Simulation summary

## Si(110) surface with all other sites capped by H, band of the Si-H stretch of SiH bonded to Ge and two Si (one mode per cell) beside the reacting site before the step SiH2Cl2(g) → SiH2Cl* + Cl* (at two bonded surface atoms (bare Si and bare Ge)), slab model with a cell area of 1.3 nm²
DFT (PBEsol) results
remark: not checked against measurements
IIR per cell (E ⊥ surface): 6.6 km/mol